{"compound": "triclinic ordered Zn0.5Hg0.5Se0.25S0.75", "space_group": "#1", "method": "SevenNet-0 (machine-learned potential)", "lowest zone-center optical phonon frequency (negative if imaginary) [cm^-1]": 21.89}
{"compound": "orthorhombic Ta3Ru", "space_group": "#71", "method": "MS0", "mean density of states in a window of roughly ±0.2 eV centred on E_F [states/eV per atom]": 0.515, "mean magnitude of the group velocity on the Fermi surface [10⁵ m/s]": 5.483}